Calculated properties

We ran r²SCAN+rVV10 on the band of the rock of CH3 bonded to O (2 modes per cell) at the reacting site after the step O-H* + SiMe3(OMe) → O-SiMe2(OMe)* + CH4 on α-cristobalite SiO2(101) with a single-silanol density of 4.9 nm⁻² (cell area 1.6 nm²) (remark: such values missed their lab check in r2SCAN+rVV10; the product may have lower forms) and found that its ν̃_harm of the band's lowest-wavenumber component is 1179 cm^-1 and its maximum harmonic wavenumber among the band's modes is 1198 cm^-1.